Simulation summary

Compound  Symmetry  System  Method  Result
beta-Ga2O3  C2/m  Ca on Ga's site next to a vacancy of O, charge +3, spin 1, on the Ga site with 4 O at a mean 1.84 Å and the O site with 3 Ga at a mean 1.91 Å, about C1 symmetry, nucleus: Ca with 5 O at 2.09 to 2.50 Å, part of the defect, 2.37 Å from the atom with the most spin  PBEsol on HSE06 geometries  quadrupole coupling eQVzz/h of ⁴³Ca 2.47 MHz; net spin on the atom (in its Voronoi cell) -0.007 electrons
hexagonal GaN  -  complex of an Al atom occupying a Ga lattice site and a Ca atom occupying a Ga lattice site, charge 0, spin 1/2, about C1 symmetry, nucleus: Ca with 4 N at 2.20 to 2.26 Å, part of the defect, 2.26 Å from the atom with the most spin  DFT-HSE06  quadrupole coupling eQVzz/h of ⁴³Ca -3.48 MHz; field-gradient asymmetry η 0.27; net spin on the atom (in its Voronoi cell) 0.042 electrons; net s spin on the atom (in its PAW sphere) 0.003 electrons; net p spin on the atom (in its PAW sphere) 0.012 electrons; net d spin on the atom (in its PAW sphere) 0.027 electrons
monoclinic HfO₂  -  complex of a C atom occupying an O lattice site and a Ca atom occupying a Hf lattice site, charge -1, spin 1/2, on the O site with 3 Hf at a mean 2.08 Å, about C1 symmetry, nucleus: Ca with 6 O at 2.20 to 2.41 Å, part of the defect, 2.93 Å from the atom with the most spin  r2SCAN on HSE06 geometries  quadrupole coupling eQVzz/h of ⁴³Ca -3.93 MHz; net spin on the atom (in its Voronoi cell) -0.001 electrons
alpha-Al2O3  R-3c  Ca on Al's site next to Zr on Al's site, charge +2, spin 1, about C1 symmetry, nucleus: Ca with 6 O at 2.06 to 2.37 Å, part of the defect, 4.08 Å from the atom with the most spin  PBEsol on HSE06 geometries  quadrupole coupling eQVzz/h of ⁴³Ca 4.30 MHz; net spin on the atom (in its Voronoi cell) 0.032 electrons